Calculated properties

Compound & System & Method & Remark & Vacuum-referenced Mo 3d5/2 binding-energy shift from Mo bonded to 6 C in gas-phase molybdenum hexacarbonyl (using the adsorbate-free surface's work function) [eV] \\
\hline
clean (110) surface of molybdenum & Mo atom (bonded to 6 C, and to Mo of the surface) of intact adsorbed Mo(CO)6, adsorption density 0.89 nm⁻² & PBEsol ΔSCF on r2SCAN+rVV10 geometries & not checked against measurements; partly dissociated, with a bond stretched by over 18%; less sure for a transition metal in a compound & -2.03 \\